Simulation summary

compound; space group; functional; result
BiLiB2O5; C2/c; r²SCAN; "nearest neighbours (B–O) 1.36 Å; nearest neighbours (Li–O) 2.03 Å; nearest neighbours (Bi–O) 2.21 Å"
RhPCl2; P3m1; r2SCAN+rVV10; "nearest neighbours (P–Cl) 2.01 Å; nearest neighbours (Rh–P) 2.25 Å; nearest neighbours (Rh–Cl) 2.57 Å"
Sc-Ni-Ru compound Sc5Ni2Ru; I4/mcm; r²SCAN; "nearest neighbours (Ni–Ni) 2.25 Å; nearest neighbours (Sc–Ni) 2.59 Å; nearest neighbours (Sc–Ru) 2.79 Å"
Sc3Sn; P63/mmc; r²SCAN; "nearest neighbours (Sc–Sc) 3.14 Å; nearest neighbours (Sc–Sn) 3.17 Å"
ZrSnSeS3; Pmn21; r2SCAN+rVV10; "nearest neighbours (Zr–S) 2.55 Å; nearest neighbours (Sn–S) 2.58 Å; nearest neighbours (Sn–Se) 2.65 Å"
Hf-Nb-Rh compound HfNbRh6; P-6m2; r²SCAN; "nearest neighbours (Rh–Rh) 2.70 Å; nearest neighbours (Nb–Rh) 2.74 Å; nearest neighbours (Hf–Rh) 2.76 Å"
Y-Pd-Ga compound Y2Pd3Ga4; Cmce; r²SCAN; "nearest neighbours (Pd–Ga) 2.54 Å; nearest neighbours (Y–Pd) 3.03 Å"
Co3TiP4O16; Pm; r2SCAN+U; "nearest neighbours (P–O) 1.49 Å; nearest neighbours (Co–O) 1.85 Å; nearest neighbours (Ti–O) 1.89 Å"
lanthanum nickel platinum antimonide La2NiPt3Sb4; P-4m2; r²SCAN; "nearest neighbours (Pt–Sb) 2.62 Å; nearest neighbours (Ni–Sb) 2.65 Å; nearest neighbours (La–Ni) 3.38 Å"
silver palladium selenide Ag2Pd3Se6; C2/m; r²SCAN; "nearest neighbours (Pd–Se) 2.50 Å; nearest neighbours (Ag–Se) 2.74 Å"
C18H8B2N4O4; P-1; r2SCAN+rVV10; "nearest neighbours (C–H) 1.08 Å; nearest neighbours (C–N) 1.16 Å; nearest neighbours (C–O) 1.37 Å; nearest neighbours (C–C) 1.38 Å; nearest neighbours (B–O) 1.39 Å"
Mn5PdS8; F-43m; r²SCAN; "nearest neighbours (Mn–S) 2.35 Å; nearest neighbours (Pd–S) 2.36 Å"
La-Pd-Cu-Al compound La2Pd3CuAl4; P-4m2; r²SCAN; "nearest neighbours (Cu–Al) 2.51 Å; nearest neighbours (Pd–Al) 2.51 Å; nearest neighbours (La–Pd) 3.29 Å"
iron gold antimonide FeAuSb4; P21/c; r²SCAN; "nearest neighbours (Fe–Sb) 2.58 Å; nearest neighbours (Au–Sb) 2.77 Å"
K2PtRh2O6; C2/m; r²SCAN; "nearest neighbours (Pt–O) 2.04 Å; nearest neighbours (Rh–O) 2.06 Å; nearest neighbours (K–O) 2.67 Å"
yttrium silver carbide Y3AgC; Pm-3m; r²SCAN; "nearest neighbours (Y–C) 2.45 Å; nearest neighbours (Y–Ag) 3.46 Å"
potassium thallium gold oxide KTl2AuO2; Pnnm; r2SCAN+rVV10; "nearest neighbours (Au–O) 2.02 Å; nearest neighbours (Tl–O) 2.37 Å; nearest neighbours (K–O) 2.68 Å"
cesium manganese plutonium chloride CsMn2PuCl8; R-3; r2SCAN+U+rVV10; "nearest neighbours (Mn–Cl) 2.29 Å; nearest neighbours (Pu–Cl) 2.73 Å; nearest neighbours (Cs–Cl) 3.72 Å"
MgCoIn; Pmmm; r²SCAN; "nearest neighbours (Co–In) 2.61 Å; nearest neighbours (Mg–Co) 2.70 Å"
Cs2SiBrCl5; I4mm; r2SCAN+rVV10; "nearest neighbours (Si–Cl) 2.22 Å; nearest neighbours (Si–Br) 2.44 Å; nearest neighbours (Cs–Cl) 3.60 Å"
yttrium scandium rhodium germanide Y2ScRh4Ge3; P-4m2; r²SCAN; "nearest neighbours (Rh–Ge) 2.43 Å; nearest neighbours (Sc–Rh) 2.62 Å; nearest neighbours (Y–Ge) 3.11 Å"
Sr-Ag-Au compound SrAgAu; C2/m; r²SCAN; "nearest neighbours (Ag–Ag) 2.78 Å; nearest neighbours (Ag–Au) 2.79 Å; nearest neighbours (Sr–Au) 3.25 Å"
Tl2PbPuCl8; P2/m; r2SCAN+rVV10; "nearest neighbours (Pu–Cl) 2.56 Å; nearest neighbours (Pb–Cl) 2.83 Å; nearest neighbours (Tl–Cl) 3.00 Å"
Cs3LaPu2Te6; C2/m; r2SCAN+rVV10; "nearest neighbours (Pu–Te) 3.17 Å; nearest neighbours (La–Te) 3.23 Å; nearest neighbours (Cs–Te) 3.78 Å"